Simulation summary

Formula	System	Functional	Remark	¹⁷O C_Q [MHz]
low-density non-crystalline InGaZnO4 (mass density 4.75 g/cm³)	O atom (bonded to 2 In and 1 Zn; 3.98 Å from the defect) at an O vacancy (charge +2; the missing O was bonded to 2 In, 1 Ga and 1 Zn; nearest metals Ga at 2.1 Å, In at 2.2 Å, In at 2.7 Å, Zn at 2.9 Å and Ga at 3.1 Å)	LAK on r²SCAN geometries	such values missed their lab check; a learned potential made the glass; includes a lasting rearrangement of the glass	4.62